Calculated properties

Compound, Space group, Case, observed, Theory, Remark, Result
InGaScN3, "I4mm, tetragonal", -, -, SevenNet-0 (machine-learned potential), -, lowest optical phonon at the zone centre (negative if imaginary) -47.38 cm⁻¹
Th2BiN2, "I4/mmm, tetragonal", at a pressure of 1 GPa, -, PET-OMat-S (machine-learned potential), -, lowest optical phonon at the zone centre (negative if imaginary) 54.08 cm⁻¹
ordered CdS0.6Te0.4, "R3m, rhombohedral", -, -, PET-OMat-S (machine-learned potential), -, lowest optical phonon at the zone centre (negative if imaginary) 21.61 cm⁻¹
ordered Sc0.5Al0.5YN2, "P-42m, tetragonal", -, -, PBEsol, -, lowest optical phonon at the zone centre (negative if imaginary) 131.2 cm⁻¹
trigonal K2GeF6, -, -, -, r2SCAN, -, lowest optical phonon at the zone centre (negative if imaginary) 86.07 cm⁻¹
In2PSb, P3m1, -, -, PBE, -, lowest optical phonon at the zone centre (negative if imaginary) 32.00 cm⁻¹
TlI, -, sheet, -, rev-vdW-DF2, -, lowest optical phonon at the zone centre (negative if imaginary) 19.25 cm⁻¹
ordered Sn0.5Ge2.5N4, "R-3m, rhombohedral", -, -, PET-OMat-S (machine-learned potential), -, lowest optical phonon at the zone centre (negative if imaginary) 121.0 cm⁻¹
TiBiAl2O6, "R32, rhombohedral", -, -, MACE-MPA-0 (machine-learned potential), -, lowest optical phonon at the zone centre (negative if imaginary) -244.5 cm⁻¹
tetragonal BaTiO3, -, [110] axis strained uniaxially by -1.2%, "unstrained BaTiO3 (P4mm): electronic permittivity = 5.8 (square of refractive index), refractive index = 2.365 (at 546 nm)", PBEsol, -, lowest optical phonon at the zone centre (negative if imaginary) -55.20 cm⁻¹; mean electronic relative permittivity 6.136; long-wavelength refractive index (mean over directions) 2.477
Fe2Co2PtAu3, P4mm, -, -, MACE-MPA-0 (machine-learned potential), -, lowest optical phonon at the zone centre (negative if imaginary) 58.38 cm⁻¹
Sr6N2BiAs, "Fm-3m, cubic", -, -, PBE, -, lowest optical phonon at the zone centre (negative if imaginary) -31.17 cm⁻¹
InB6Sb7, "R3m, rhombohedral", -, -, PET-OMat-S (machine-learned potential), -, lowest optical phonon at the zone centre (negative if imaginary) 22.51 cm⁻¹
CdAgCu2, P4/mmm, -, -, PBE, doubtful: it relaxed to a cell whose proportions differ from the given one's by over 8%, lowest optical phonon at the zone centre (negative if imaginary) 56.08 cm⁻¹
MoTi3NbN5, "I4mm, tetragonal", -, -, PET-OMat-S (machine-learned potential), -, lowest optical phonon at the zone centre (negative if imaginary) -36.39 cm⁻¹
ordered Cd0.75Hg0.25S0.5Se0.5, "Pmm2, orthorhombic", -, -, MACE-MPA-0 (machine-learned potential), -, lowest optical phonon at the zone centre (negative if imaginary) 22.37 cm⁻¹
YScSi2O7, "C2, monoclinic", -, -, MACE-MPA-0 (machine-learned potential), -, lowest optical phonon at the zone centre (negative if imaginary) 126.7 cm⁻¹
TiTa5C6, "P-3m1, trigonal", -, -, PET-OMAD-S (machine-learned potential), -, lowest optical phonon at the zone centre (negative if imaginary) 70.91 cm⁻¹
CoPt2NiSi4, "Pm, monoclinic", -, -, PET-OMat-S (machine-learned potential), -, lowest optical phonon at the zone centre (negative if imaginary) 94.49 cm⁻¹
AgCu2Sn, F-43m, -, -, SevenNet-0 (machine-learned potential), -, lowest optical phonon at the zone centre (negative if imaginary) 87.16 cm⁻¹
Li2CdPb, Fm-3m, on the lattice of Li2MgPb, -, revPBE, -, lowest optical phonon at the zone centre (negative if imaginary) 67.54 cm⁻¹
ordered AlP0.8Sb0.2, "I-4, tetragonal", -, -, PBEsol, -, lowest optical phonon at the zone centre (negative if imaginary) 111.3 cm⁻¹
In4GaScN6, "Cm, monoclinic", -, -, PET-MAD-S 1.6 (machine-learned potential), -, lowest optical phonon at the zone centre (negative if imaginary) 99.40 cm⁻¹
YTiO3, "Pm-3m, cubic", -, -, MACE-MPA-0 (machine-learned potential), -, lowest optical phonon at the zone centre (negative if imaginary) -137.5 cm⁻¹